β-Si3N4(0001) with 6.0 F and 6.0 NH per nm², etch step (*N)2SiF2 + FNO(g) → (*N)SiF3 + *N(NO) (FNO breaking the Si-N back bond; once the site has reacted with 1 HF; the site also has a dative bond to *NH2), 1.50 nm² cell by transition-state theory on RPBE//r2SCAN+rVV10 (remark: r2SCAN+rVV10 missed its lab check on barriers; a lower path may exist) => common logarithm of the rate in s⁻¹ per empty site for crossing the barrier from the gas at 1 Torr and 25 °C -21.0, common logarithm of the rate in s⁻¹ per empty site for crossing the barrier from the gas at 1 Torr and 250 °C -11.7, common logarithm of the rate in s⁻¹ per empty site for crossing the barrier from the gas at 1 Torr and 600 °C -6.5
C(100)-(2×1):H diamond with one H per dimer C, etch step (*C)2(*CH)CH + CH3(g) → (*C)2(*CH)C• + CH4(g) (CH3• taking H), 1.01 nm² supercell by transition-state theory on HSE06-D3(BJ)//r2SCAN+rVV10 (remark: this method missed its lab check on barriers; semilocal DFT tends to lower or remove radicals' barriers) => common logarithm of the rate in s⁻¹ per empty site for crossing the barrier from the gas at 1 Torr and 25 °C -1.3, common logarithm of the rate in s⁻¹ per empty site for crossing the barrier from the gas at 1 Torr and 250 °C 0.8, common logarithm of the rate in s⁻¹ per empty site for crossing the barrier from the gas at 1 Torr and 600 °C 2.2, decadic logarithm of the barrier-crossing rate constant in s⁻¹ from the adsorbed state at 25 °C 4.5
Ge(100)-(2×1), with one H on each dimer atom, etch step (*Ge)2(*GeH)GeCl + H2O(g) → (*Ge)2GeCl(OH) + *GeH2 (H2O breaking the Ge-Ge dimer bond), 1.28 nm² cell by transition-state theory on HSE06-D3(BJ)//r2SCAN+rVV10 (remark: r2SCAN+rVV10 missed its lab check on barriers) => common logarithm of the rate in s⁻¹ per empty site for crossing the barrier from the gas at 1 Torr and 25 °C -15.4, common logarithm of the rate in s⁻¹ per empty site for crossing the barrier from the gas at 1 Torr and 250 °C -7.7, common logarithm of the rate in s⁻¹ per empty site for crossing the barrier from the gas at 1 Torr and 600 °C -3.4, decadic logarithm of the barrier-crossing rate constant in s⁻¹ from the adsorbed state at 25 °C -9.9, decadic logarithm of the barrier-crossing rate constant in s⁻¹ from the adsorbed state at 250 °C -0.7
AlN (101̄0) surface, otherwise clean, reaction GeH4(g) + NH2* → NH(GeH3)* + H2(g) (exchange with a surface group; the molecule's Ge atom gives one of its own H atoms to the leaving group, and takes the surface's) at a surface Al atom, H adsorbed on a neighbouring N atom, 1.23 nm² slab cell by transition-state theory on RPBE//r2SCAN+rVV10 (remark: not checked against measurements; a lower path may exist; the reference surface relaxed to a lower form; the surface rearranged as it relaxed) => lg(r/s⁻¹) per free surface site, gas → TS, 1 Torr, 1100 °C -4.6, lg(r/s⁻¹) per free surface site, gas → TS, 1 Torr, 1350 °C -3.0, lg(r/s⁻¹) per free surface site, gas → TS, 1 Torr, 1600 °C -1.8, lg(k/s⁻¹), intermediate → TS, at 1100 °C 3.9
NH-terminated TiN(111) with NH at every N site of the next layer, reaction N-Ti(C5H5)(NMe2)2* + NH3 → N-Ti(C5H5)(NH2)(NMe2)* + HNMe2 (co-reactant's ligand exchange; following N-H* + TiCp(NMe2)3 → N-Ti(C5H5)(NMe2)2* + HNMe2; the grafted Ti is bonded to one N of the surface), surface cell area 0.93 nm² by transition-state theory on r2SCAN+rVV10 (remark: this method missed its lab check on barriers; a higher saddle may lie on the way) => lg(r/s⁻¹) per free surface site, gas → TS, 1 Torr, 100 °C -6.3, lg(r/s⁻¹) per free surface site, gas → TS, 1 Torr, 200 °C -4.4, lg(r/s⁻¹) per free surface site, gas → TS, 1 Torr, 300 °C -3.2, lg(r/s⁻¹) per free surface site, gas → TS, 1 Torr, 400 °C -2.3, log k (base 10, s⁻¹) referenced to the adsorbed state, T = 100 °C -2.6, log k (base 10, s⁻¹) referenced to the adsorbed state, T = 200 °C 0.3
monoclinic HfO₂(1̄11) with hydroxyl coverages of 2.3 OH/nm² (terminal) and 2.3 OH/nm² (bridging), reaction O-Si(OEt)3* + H2O → O-Si(OH)(OEt)2* + EtOH (co-reactant's ligand exchange; following O-H* + Si(OEt)4 → O-Si(OEt)3* + EtOH; the grafted Si is bonded to two O of the surface), surface cell area 1.31 nm² by transition-state theory on RPBE//r2SCAN+rVV10 (remark: r2SCAN+rVV10 missed its lab check on barriers; a higher saddle may lie on the way; the barrier may be largely the molecule's release from another site) => lg(r/s⁻¹) per free surface site, gas → TS, 1 Torr, 300 °C -6.0, lg(r/s⁻¹) per free surface site, gas → TS, 1 Torr, 400 °C -4.9, log k (base 10, s⁻¹) referenced to the adsorbed state, T = 100 °C -6.3, log k (base 10, s⁻¹) referenced to the adsorbed state, T = 200 °C -2.2, log k (base 10, s⁻¹) referenced to the adsorbed state, T = 300 °C 0.4, log k (base 10, s⁻¹) referenced to the adsorbed state, T = 400 °C 2.3
clean rutile GeO₂(110) surface, etch step NF3(g) → F (on 1 Ge) + NF2 (on 1 O) (NF3 breaking its N-F bond), 1.07 nm² supercell by transition-state theory on r2SCAN+rVV10 (remark: not checked against measurements; sensitive to the slab's thickness) => common logarithm of the rate in s⁻¹ per empty site for crossing the barrier from the gas at 1 Torr and 25 °C 2.9, common logarithm of the rate in s⁻¹ per empty site for crossing the barrier from the gas at 1 Torr and 250 °C 2.2, common logarithm of the rate in s⁻¹ per empty site for crossing the barrier from the gas at 1 Torr and 600 °C 2.0, decadic logarithm of the barrier-crossing rate constant in s⁻¹ from the adsorbed state at 25 °C 7.0, decadic logarithm of the barrier-crossing rate constant in s⁻¹ from the adsorbed state at 250 °C 9.1, decadic logarithm of the barrier-crossing rate constant in s⁻¹ from the adsorbed state at 600 °C 10.1
bare siloxane-terminated α-quartz SiO₂(0001), reaction NH3 → NH2* + H* (dissociative adsorption), 1.44 nm² surface cell by transition-state theory on RPBE//r2SCAN+rVV10 (remark: r2SCAN+rVV10 missed its lab check on barriers; another bond may react more easily; may be largely strain; the saddle may be that of another motion; this method's largest rise lies between other states) => log_10 r for barrier crossing from the gas phase (r in s⁻¹ per unoccupied site, p = 1 Torr, T = 100 °C) -33.7, log_10 r for barrier crossing from the gas phase (r in s⁻¹ per unoccupied site, p = 1 Torr, T = 200 °C) -26.2, log_10 r for barrier crossing from the gas phase (r in s⁻¹ per unoccupied site, p = 1 Torr, T = 300 °C) -21.2, log_10 r for barrier crossing from the gas phase (r in s⁻¹ per unoccupied site, p = 1 Torr, T = 400 °C) -17.7
clean (1̄11) facet of m-ZrO₂, etch step NF3(g) → 2 F (each on 1 Zr) + F (on 2 Zr) + N (on 1 O), which forms NO, with the surface's Zr-O and Zr-O parted, where the NO is held as a cation (NF3 breaking its N-F bond), surface unit cell of 1.33 nm² by transition-state theory on RPBE//r2SCAN+rVV10 (remark: not checked against measurements) => log10 of the pseudo-first-order rate constant in s⁻¹ per free site, from the gas at 1 Torr and 25 °C -7.8, log10 of the pseudo-first-order rate constant in s⁻¹ per free site, from the gas at 1 Torr and 250 °C -3.8, log10 of the pseudo-first-order rate constant in s⁻¹ per free site, from the gas at 1 Torr and 600 °C -1.4
H-saturated Si(100)-2×1 (two H per dimer, one on each Si), reaction Si-H* + SiH3(NMe2) → Si-SiH3* + HNMe2 (ligand exchange on a hydrogen-ended surface), 1.18 nm² surface cell by transition-state theory on HSE06-D3(BJ)//r2SCAN+rVV10 with a CCSD(T) cluster correction (remark: not checked against measurements) => log_10 r for barrier crossing from the gas phase (r in s⁻¹ per unoccupied site, p = 1 Torr, T = 100 °C) -9.5, log_10 r for barrier crossing from the gas phase (r in s⁻¹ per unoccupied site, p = 1 Torr, T = 200 °C) -7.3, log_10 r for barrier crossing from the gas phase (r in s⁻¹ per unoccupied site, p = 1 Torr, T = 300 °C) -6.0, log_10 r for barrier crossing from the gas phase (r in s⁻¹ per unoccupied site, p = 1 Torr, T = 400 °C) -5.0, decadic logarithm of the unimolecular rate constant (s⁻¹) for reaction of the adsorbed complex at 100 °C -3.6, decadic logarithm of the unimolecular rate constant (s⁻¹) for reaction of the adsorbed complex at 200 °C -0.4
H-covered Si(001)-2×1, reaction Ga(CH3)3(g) + H* → Ga(CH3)2* + CH4(g) (exchange with a surface group; the two bonds swap partners) at a surface Ge atom next to Si, 2.36 nm² cell by transition-state theory on rev-vdW-DF2//r2SCAN+rVV10 (remark: not checked against measurements) => log_10 r for barrier crossing from the gas phase (r in s⁻¹ per unoccupied site, p = 1 Torr, T = 400 °C) -2.2, log_10 r for barrier crossing from the gas phase (r in s⁻¹ per unoccupied site, p = 1 Torr, T = 600 °C) -1.3, log_10 r for barrier crossing from the gas phase (r in s⁻¹ per unoccupied site, p = 1 Torr, T = 800 °C) -0.8, log_10 r for barrier crossing from the gas phase (r in s⁻¹ per unoccupied site, p = 1 Torr, T = 1000 °C) -0.4, decadic logarithm of the unimolecular rate constant (s⁻¹) for reaction of the adsorbed complex at 400 °C 6.1, decadic logarithm of the unimolecular rate constant (s⁻¹) for reaction of the adsorbed complex at 600 °C 7.5
bare MgO(100), ligand transfer O* + CF4 → O-CF3* + F*, which hands F to a top Mg atom (originally bonded to 5 O), 1.41 nm² cell by transition-state theory on HSE06-D3(BJ)//r2SCAN+rVV10 (remark: not checked against measurements) => log10 of the pseudo-first-order rate constant in s⁻¹ per free site, from the gas at 1 Torr and 150 °C -26.7, log10 of the pseudo-first-order rate constant in s⁻¹ per free site, from the gas at 1 Torr and 250 °C -21.3, log10 of the pseudo-first-order rate constant in s⁻¹ per free site, from the gas at 1 Torr and 350 °C -17.5, common logarithm of the elementary-step rate constant in s⁻¹ at 150 °C, referenced to the adsorbed state -18.9, common logarithm of the elementary-step rate constant in s⁻¹ at 250 °C, referenced to the adsorbed state -13.1, common logarithm of the elementary-step rate constant in s⁻¹ at 350 °C, referenced to the adsorbed state -9.1
amorphous AlOF, ligand transfer F* + NbCl5 → Cl* + NbFCl4, which hands Cl to a top Al atom (originally bonded to 4 F and 2 O), 1.39 nm² cell by transition-state theory on HSE06-D3(BJ)//r2SCAN+rVV10 (remark: r2SCAN+rVV10 missed its lab check on barriers; a higher saddle may lie on the way; a lower path may exist; one site of one small amorphous model; the barrier may be largely the molecule's release from another site; the products lie above the transition state; the starting site has a lower form) => log10 of the pseudo-first-order rate constant in s⁻¹ per free site, from the gas at 1 Torr and 350 °C 0.6, common logarithm of the elementary-step rate constant in s⁻¹ at 150 °C, referenced to the adsorbed state -4.8, common logarithm of the elementary-step rate constant in s⁻¹ at 250 °C, referenced to the adsorbed state -1.5, common logarithm of the elementary-step rate constant in s⁻¹ at 350 °C, referenced to the adsorbed state 0.7
bare GaAs(110), reaction CBr4(g) → CBr3* + Br* (dissociative adsorption; CBr3 goes to the As atom and Br to the Ga atom) at two top atoms that face each other across a trough (bare Ga and bare As), surface cell area 1.35 nm² by transition-state theory on RPBE//r2SCAN+rVV10 (remark: r2SCAN+rVV10 missed its lab check on barriers; a spin crossing wasn't calculated) => lg(r/s⁻¹) per free surface site, gas → TS, 1 Torr, 400 °C -4.0, lg(r/s⁻¹) per free surface site, gas → TS, 1 Torr, 550 °C -2.9, lg(r/s⁻¹) per free surface site, gas → TS, 1 Torr, 700 °C -2.1
H-covered 4H-SiC(0001), reaction SiH4(g) + H* → SiH3* + H2(g) (exchange with a surface group; the molecule's Si atom gives one of its own H atoms to the leaving group, and takes the surface's) at a surface Si atom, 0.98 nm² cell by transition-state theory on ωB97M-V//r2SCAN+rVV10 (remark: not checked against measurements) => lg(r/s⁻¹) per free surface site, gas → TS, 1 Torr, 1100 °C -2.1, lg(r/s⁻¹) per free surface site, gas → TS, 1 Torr, 1350 °C -0.6, lg(r/s⁻¹) per free surface site, gas → TS, 1 Torr, 1600 °C 0.4
hydroxylated α-Al₂O₃(0001) with 15.3 bridging OH per nm², reaction O-Si(SiCl3)Cl2* + H2O → O-Si(SiCl3)Cl(OH)* + HCl (co-reactant's ligand exchange; following O-H* + Si2Cl6 → O-Si(SiCl3)Cl2* + HCl; the grafted Si is bonded to one O and two OH of the surface; SiCl3 = trichlorosilyl), 1.37 nm² surface cell by transition-state theory on rev-vdW-DF2//r2SCAN+rVV10 (remark: r2SCAN+rVV10 missed its lab check on barriers; the products lie above the transition state; the saddle may be that of another motion) => log_10 r for barrier crossing from the gas phase (r in s⁻¹ per unoccupied site, p = 1 Torr, T = 100 °C) 5.1, log_10 r for barrier crossing from the gas phase (r in s⁻¹ per unoccupied site, p = 1 Torr, T = 200 °C) 4.6, log_10 r for barrier crossing from the gas phase (r in s⁻¹ per unoccupied site, p = 1 Torr, T = 300 °C) 4.2, log_10 r for barrier crossing from the gas phase (r in s⁻¹ per unoccupied site, p = 1 Torr, T = 400 °C) 4.1, decadic logarithm of the unimolecular rate constant (s⁻¹) for reaction of the adsorbed complex at 100 °C 5.7, decadic logarithm of the unimolecular rate constant (s⁻¹) for reaction of the adsorbed complex at 200 °C 7.1
bare NiO(100), ligand transfer O* + SF4 → O-SF3* + F*, which hands F to a top Ni atom (originally bonded to 5 O), 1.38 nm² cell by transition-state theory on HSE06-D3(BJ)//r2SCAN+rVV10 (remark: not checked against measurements; a lower path may exist) => log10 of the pseudo-first-order rate constant in s⁻¹ per free site, from the gas at 1 Torr and 150 °C 2.6, log10 of the pseudo-first-order rate constant in s⁻¹ per free site, from the gas at 1 Torr and 250 °C 2.3, log10 of the pseudo-first-order rate constant in s⁻¹ per free site, from the gas at 1 Torr and 350 °C 2.0, common logarithm of the elementary-step rate constant in s⁻¹ at 150 °C, referenced to the adsorbed state 5.4, common logarithm of the elementary-step rate constant in s⁻¹ at 250 °C, referenced to the adsorbed state 6.8, common logarithm of the elementary-step rate constant in s⁻¹ at 350 °C, referenced to the adsorbed state 7.8
clean α-MoO₃(010), etch step F2(g) → F (near the surface, with no covalent bond to it) + F (on 1 Mo) (F2 breaking its F-F bond), surface unit cell of 1.29 nm² by transition-state theory on RPBE//r2SCAN+rVV10 (remark: not checked against measurements; the slab may be too thin) => log10 of the pseudo-first-order rate constant in s⁻¹ per free site, from the gas at 1 Torr and 25 °C -19.4, log10 of the pseudo-first-order rate constant in s⁻¹ per free site, from the gas at 1 Torr and 250 °C -10.0, log10 of the pseudo-first-order rate constant in s⁻¹ per free site, from the gas at 1 Torr and 600 °C -4.9
hydroxylated bixbyite Y₂O₃(111) with 3.1 bridging OH/nm², reaction O-Y(MeCp)2* + H2O → O-Y(MeCp)(OH)* + MeCpH (co-reactant's ligand exchange; following O-H* + Y(MeCp)3 → O-Y(MeCp)2* + MeCpH; the grafted Y is bonded to one O and one OH of the surface), surface cell area 1.94 nm² by transition-state theory on HSE06-D3(BJ)//r2SCAN+rVV10 (remark: r2SCAN+rVV10 missed its lab check on barriers; the barrier may be largely the molecule's release from another site; the products lie above the transition state) => lg(r/s⁻¹) per free surface site, gas → TS, 1 Torr, 200 °C 2.2, lg(r/s⁻¹) per free surface site, gas → TS, 1 Torr, 300 °C 2.2, lg(r/s⁻¹) per free surface site, gas → TS, 1 Torr, 400 °C 2.2, log k (base 10, s⁻¹) referenced to the adsorbed state, T = 100 °C 0.2, log k (base 10, s⁻¹) referenced to the adsorbed state, T = 200 °C 2.9, log k (base 10, s⁻¹) referenced to the adsorbed state, T = 300 °C 4.7
hydroxylated rutile SnO2(110), with 4.7 terminal OH and 4.7 bridging OH per nm², reaction OH* + HCOOH → O2CH* + H2O (surface group's replacement), 1.29 nm² cell by transition-state theory on rev-vdW-DF2//r2SCAN+rVV10 (remark: not checked against measurements; sensitive to the slab's thickness) => lg(r/s⁻¹) per free surface site, gas → TS, 1 Torr, 100 °C -4.5, lg(r/s⁻¹) per free surface site, gas → TS, 1 Torr, 200 °C -3.5, lg(r/s⁻¹) per free surface site, gas → TS, 1 Torr, 300 °C -2.8, lg(r/s⁻¹) per free surface site, gas → TS, 1 Torr, 400 °C -2.3, log k (base 10, s⁻¹) referenced to the adsorbed state, T = 100 °C -1.1, log k (base 10, s⁻¹) referenced to the adsorbed state, T = 200 °C 1.7
hydroxyl-terminated β-Ga₂O₃(010), 5.8 terminal OH and 5.8 bridging OH per nm², reaction O-ZnMe* + H2O → O-Zn(OH)* + CH4 (co-reactant's ligand exchange; following O-H* + ZnMe2 → O-ZnMe* + CH4; the grafted Zn is bonded to one O and two OH of the surface), surface cell area 1.37 nm² by transition-state theory on r2SCAN+rVV10 (remark: this method missed its lab check on barriers) => lg(r/s⁻¹) per free surface site, gas → TS, 1 Torr, 100 °C -0.7, lg(r/s⁻¹) per free surface site, gas → TS, 1 Torr, 200 °C -0.3, lg(r/s⁻¹) per free surface site, gas → TS, 1 Torr, 300 °C -0.1, lg(r/s⁻¹) per free surface site, gas → TS, 1 Torr, 400 °C 0.2, log k (base 10, s⁻¹) referenced to the adsorbed state, T = 100 °C -0.6, log k (base 10, s⁻¹) referenced to the adsorbed state, T = 200 °C 2.2
BaF2(111), ligand transfer F* + Hacac → acac* + HF, which hands acac to a top Ba atom (originally bonded to 7 F), 1.48 nm² cell by transition-state theory on r2SCAN+rVV10 (remark: this method missed its lab check on barriers; a lower path may exist; the products lie above the transition state) => log10 of the pseudo-first-order rate constant in s⁻¹ per free site, from the gas at 1 Torr and 150 °C 0.9, log10 of the pseudo-first-order rate constant in s⁻¹ per free site, from the gas at 1 Torr and 250 °C 0.9, log10 of the pseudo-first-order rate constant in s⁻¹ per free site, from the gas at 1 Torr and 350 °C 1.0, common logarithm of the elementary-step rate constant in s⁻¹ at 150 °C, referenced to the adsorbed state 4.4, common logarithm of the elementary-step rate constant in s⁻¹ at 250 °C, referenced to the adsorbed state 6.2, common logarithm of the elementary-step rate constant in s⁻¹ at 350 °C, referenced to the adsorbed state 7.4
bare zinc-blende ZnS(110), etch step *Zn + *SH + HCl(g) → *Zn-Cl + H2S(g) (HCl turning SH into H2S; once the site has reacted with 1 HCl), surface unit cell of 1.22 nm² by transition-state theory on rev-vdW-DF2//r2SCAN+rVV10 (remark: not checked against measurements; a barrierless path may exist; the products lie above the transition state) => log10 of the pseudo-first-order rate constant in s⁻¹ per free site, from the gas at 1 Torr and 25 °C -0.8, log10 of the pseudo-first-order rate constant in s⁻¹ per free site, from the gas at 1 Torr and 250 °C 0.4, log10 of the pseudo-first-order rate constant in s⁻¹ per free site, from the gas at 1 Torr and 600 °C 1.1, common logarithm of the elementary-step rate constant in s⁻¹ at 25 °C, referenced to the adsorbed state -0.5, common logarithm of the elementary-step rate constant in s⁻¹ at 250 °C, referenced to the adsorbed state 4.9, common logarithm of the elementary-step rate constant in s⁻¹ at 600 °C, referenced to the adsorbed state 7.7
bare GaP(110) surface, etch step CCl4(g) → CCl3 (near the surface, with no covalent bond to it) + Cl (on 1 Ga) (CCl4 breaking its C-Cl bond), surface unit cell of 1.25 nm² by transition-state theory on RPBE//r2SCAN+rVV10 (remark: not checked against measurements) => log10 of the pseudo-first-order rate constant in s⁻¹ per free site, from the gas at 1 Torr and 25 °C -14.0, log10 of the pseudo-first-order rate constant in s⁻¹ per free site, from the gas at 1 Torr and 250 °C -7.0, log10 of the pseudo-first-order rate constant in s⁻¹ per free site, from the gas at 1 Torr and 600 °C -3.0